DFT results

Crystal & System & Theory & Remark & Result \\
\hline
a-In–Ga–Zn–O with cation ratio In:Ga:Zn = 2:1:3 & Zn atom (bonded to 4 O; to 5 O without the defect; 2.40 Å from the defect) at an O vacancy (charge +2; the missing O was bonded to 1 In, 1 Ga and 2 Zn; nearest metals Zn at 2.2 Å, Ga at 2.3 Å, Zn at 2.4 Å, In at 2.6 Å and Zn at 3.4 Å) & LAK on r²SCAN geometries & such values missed their lab check; a learned potential made the glass & quadrupole coupling C_Q of ⁶⁷Zn 36.4 MHz \\
amorphous Ga-Zn oxide (Ga:Zn = 1:1) & Zn atom (bonded to 4 O; 3.01 Å from the defect) at an O vacancy holding two H (charge 0; as two H on metals; the missing O was bonded to 2 Ga and 1 Zn; nearest metals Ga at 1.7 Å, Ga at 2.0 Å, Zn at 2.4 Å, Zn at 3.0 Å and Zn at 3.3 Å) & LAK on r²SCAN geometries & such values missed their lab check; a learned potential made the glass & quadrupole coupling C_Q of ⁶⁷Zn 19.4 MHz \\
a-In–Ga–Zn–O with cation ratio In:Ga:Zn = 1:1:2 & Zn atom (bonded to 4 O at 1.90 to 2.20 Å), defect-free, quenched sample 8 & r²SCAN & such values missed their lab check; a learned potential made the glass; the sign means little, as η is near 1 & quadrupole coupling C_Q of ⁶⁷Zn 28.4 MHz; field-gradient asymmetry η 0.94 \\
a-In–Ga–Zn–O with cation ratio In:Ga:Zn = 2:3:1 & Zn atom (bonded to 4 O at 1.96 to 2.08 Å), defect-free, quenched sample 6 & r²SCAN & such values missed their lab check; a learned potential made the glass & quadrupole coupling C_Q of ⁶⁷Zn -19.1 MHz; field-gradient asymmetry η 0.33 \\